CsLiZnF₆ in P312 ([112̄0], [11̄00] shear strain component = +3%) was studied in PET-OMat-S (machine-learned potential) (remark: without LO-TO splitting), where its top optical phonon equals 441 cm⁻¹.